1. a 4-atom Zn cluster on Si(111), with one H on each top Si atom, lowest form found, unreacted with the surface: DFT (PBEsol) (remark: the same calculation in r2SCAN+rVV10 missed its lab check) −E_form per atom of the adsorbed cluster, relative to isolated adatoms (positive = stable) 0.36 eV, dissociation energy for loss of one atom as an isolated adatom 0.70 eV, excess energy per atom relative to the bulk metal 1.15 eV, binding energy per atom relative to free atoms (positive = bound) 0.44 eV, splitting energy into 2-atom + 2-atom adsorbed clusters 1.03 eV
2. 2-atom tantalum cluster on the (111) surface of iridium, lowest-lying isomer found, unreacted with the support: RPBE (remark: the same calculation in r2SCAN+rVV10 missed its lab check) −E_form per atom of the adsorbed cluster, relative to isolated adatoms (positive = stable) -0.26 eV, dissociation energy for loss of one atom as an isolated adatom -0.52 eV, excess energy per atom relative to the bulk metal 0.29 eV, binding energy per atom relative to free atoms (positive = bound) 7.18 eV
3. 2-atom tungsten cluster on the (111) surface of aluminum, lowest-energy configuration found, surface reaction allowed: RPBE (remark: the same calculation in r2SCAN+rVV10 missed its lab check; includes a reaction with the surface) −E_form per atom of the adsorbed cluster, relative to isolated adatoms (positive = stable) 1.25 eV, dissociation energy for loss of one atom as an isolated adatom 2.50 eV, excess energy per atom relative to the bulk metal 2.79 eV, binding energy per atom relative to free atoms (positive = bound) 4.87 eV
4. 4-atom tin nucleus on the clean distorted cubic TaN(100) surface, lowest-lying isomer found, unreacted with the support: DFT (PBEsol) (remark: the same calculation in r2SCAN+rVV10 missed its lab check; a soft, vacancy-free slab, unlike the real crystal) −E_form per atom of the adsorbed cluster, relative to isolated adatoms (positive = stable) 0.04 eV, dissociation energy for loss of one atom as an isolated adatom 0.06 eV, splitting energy into 2-atom + 2-atom adsorbed clusters -0.03 eV
5. a 5-atom W cluster on monolayer 1T-HfS2, lowest form found, unreacted with the surface: r2SCAN+rVV10 (remark: this method missed its lab check; rests on an intact structure that is metastable against reacting with the surface) −E_form per atom of the adsorbed cluster, relative to isolated adatoms (positive = stable) 0.76 eV, dissociation energy for loss of one atom as an isolated adatom 1.51 eV, excess energy per atom relative to the bulk metal 3.26 eV, binding energy per atom relative to free atoms (positive = bound) 5.09 eV, splitting energy into 3-atom + 2-atom adsorbed clusters 3.79 eV
6. 5-atom Mo cluster on TiN(111) capped by 1 ML F occupying the N sites of the following layer, lowest-lying isomer found, unreacted with the support: RPBE (remark: the same calculation in r2SCAN+rVV10 missed its lab check; rests on an intact structure that is metastable against reacting with the surface; an idealized termination) −E_form per atom of the adsorbed cluster, relative to isolated adatoms (positive = stable) 2.73 eV, excess energy per atom relative to the bulk metal 2.91 eV, binding energy per atom relative to free atoms (positive = bound) 2.74 eV, splitting energy into 3-atom + 2-atom adsorbed clusters 4.01 eV
7. Ti_6 on single-layer MoS2, lowest-lying isomer found, unreacted with the support: r2SCAN+rVV10 (remark: this method missed its lab check; rests on an intact structure that is metastable against reacting with the surface) −E_form per atom of the adsorbed cluster, relative to isolated adatoms (positive = stable) 1.17 eV, dissociation energy for loss of one atom as an isolated adatom 1.47 eV, excess energy per atom relative to the bulk metal 1.28 eV, binding energy per atom relative to free atoms (positive = bound) 3.59 eV, splitting energy into 4-atom + 2-atom adsorbed clusters 1.95 eV, splitting energy into 3-atom + 3-atom adsorbed clusters 0.38 eV
8. cluster of 2 Cu atoms on Ru(0001) precovered with 0.25 ML of O at hcp sites in a (2×2) pattern, lowest-lying isomer found, unreacted with the support: r2SCAN+rVV10 (remark: this method missed its lab check; the slab's magnetism may be an artefact) −E_form per atom of the adsorbed cluster, relative to isolated adatoms (positive = stable) 0.18 eV, dissociation energy for loss of one atom as an isolated adatom 0.37 eV, excess energy per atom relative to the bulk metal 0.79 eV, binding energy per atom relative to free atoms (positive = bound) 3.35 eV
9. 3-atom Cu nucleus on low-cristobalite SiO2(101) carrying 4.9 Si-H surface species per nm², lowest-lying isomer found, unreacted with the support: r2SCAN+rVV10 (remark: this method missed its lab check; rests on an intact structure that is metastable against reacting with the surface; the flat form may be barely stable, or a saddle) −E_form per atom of the adsorbed cluster, relative to isolated adatoms (positive = stable) 1.40 eV, dissociation energy for loss of one atom as an isolated adatom 1.55 eV, excess energy per atom relative to the bulk metal 2.39 eV, binding energy per atom relative to free atoms (positive = bound) 1.75 eV
10. 4-atom molybdenum cluster on the (110) surface of tungsten, lowest-lying isomer found, unreacted with the support: r2SCAN+rVV10 (remark: this method missed its lab check) −E_form per atom of the adsorbed cluster, relative to isolated adatoms (positive = stable) 0.28 eV, dissociation energy for loss of one atom as an isolated adatom 0.67 eV, excess energy per atom relative to the bulk metal 0.47 eV, binding energy per atom relative to free atoms (positive = bound) 5.52 eV, splitting energy into 2-atom + 2-atom adsorbed clusters 0.82 eV
11. Zn_3 cluster on the clean α-Al2O3(0001) surface, lowest-lying isomer found, unreacted with the support: DFT (PBEsol) (remark: the same calculation in r2SCAN+rVV10 missed its lab check; the flat form isn't level) −E_form per atom of the adsorbed cluster, relative to isolated adatoms (positive = stable) 0.33 eV, excess energy per atom relative to the bulk metal 0.97 eV, binding energy per atom relative to free atoms (positive = bound) 0.61 eV
12. 3-atom cobalt cluster on the (111) surface of silver, lowest-lying isomer found, unreacted with the support: r2SCAN+rVV10 (remark: this method missed its lab check) −E_form per atom of the adsorbed cluster, relative to isolated adatoms (positive = stable) 0.46 eV, dissociation energy for loss of one atom as an isolated adatom 0.93 eV, binding energy per atom relative to free atoms (positive = bound) 3.06 eV